DFT results

Q: What does DFT-r2SCAN give for Mn substituting for Fe in Zr2Fe (I4/mcm) (25% Mn)?
A: The near-Fermi-level density of states (DOS, window half-width ≈ 0.4 eV) is 1.049 states/eV per atom.

Q: What does DFT (LDA) give for a substitutional Bi impurity at the Sn site (next to 4 Sn) in rhombohedral SiSn (R3m, no. 160) (1 in every 16 substituted)?
A: The near-Fermi-level density of states (DOS, window half-width ≈ 0.4 eV) is 0.177 states/eV per atom.

Q: What does WC give for rhombohedral IrRu (R-3m, no. 166)?
A: The near-Fermi-level density of states (DOS, window half-width ≈ 0.4 eV) is 0.916 states/eV per atom.

Task: estimate the rev-vdW-DF2 result for a substitutional Sb impurity at the Si site (next to 6 Ni and 3 Pd) in trigonal PdNiSi (P31m, no. 157) (1 in every 9 substituted).
Answer: near-Fermi-level density of states (DOS, window half-width ≈ 0.4 eV) 0.242 states/eV per atom

Q: What does DFT (LDA) give for orthorhombic Li₂ScTa (Pmm2, no. 25)?
A: The near-Fermi-level density of states (DOS, window half-width ≈ 0.4 eV) is 0.779 states/eV per atom, the shear modulus (VRH average) is 15.95 GPa and the isotropic Young's modulus in the Voigt–Reuss–Hill (VRH) scheme is 43.94 GPa.

Q: What does DFT (LDA) give for a substitutional Sn impurity at the In site in tetragonal Pt₂CuIn (P4/mmm, no. 123) (doped with 25% tin)?
A: The near-Fermi-level density of states (DOS, window half-width ≈ 0.4 eV) is 0.265 states/eV per atom.

Task: estimate the DFT-r2SCAN result for a neutral S vacancy in cubic Pt₃Bi₂S₂ (I2₁3, no. 199) (28-atom simulation cell).
Answer: near-Fermi-level density of states (DOS, window half-width ≈ 0.4 eV) 0.286 states/eV per atom

Q: What does DFT-PBE give for neutral N at an interstitial site in hexagonal TiAl (P-6m2, no. 187) (36-atom simulation cell)?
A: The near-Fermi-level density of states (DOS, window half-width ≈ 0.4 eV) is 0.994 states/eV per atom.